First-principles data

We ran r²SCAN with spin-orbit coupling on GeAs4Te7 (P-3m1) and found that its signed inversion gap at the r2SCAN level (positive if normal, negative if inverted) is 0.23 eV. We ran r²SCAN with spin-orbit coupling on In$_{4}$CdSb$_{4}$S (R3m) and found that its signed inversion gap at the r2SCAN level (positive if normal, negative if inverted) is -0.18 eV.